Calculated properties

Task: estimate the DFT-HSE06 result for a K atom occupying a Zr lattice site in ZrO₂ (#137) (remark: this charge state isn't settled).
Answer: distance from the K atom to its nearest neighbour, O (charge -1) 2.42 Å, displacement of the K atom from the lattice site (charge -1) 0.22 Å, distance from the K atom to its nearest neighbour, O (charge -3) 2.43 Å and displacement of the K atom from the lattice site (charge -3) 0.02 Å

Q: What does DFT-HSE06 give for interstitial K in cubic Y₂O₃?
A: The distance from the K atom to its nearest neighbour, O (charge 0) is 2.43 Å.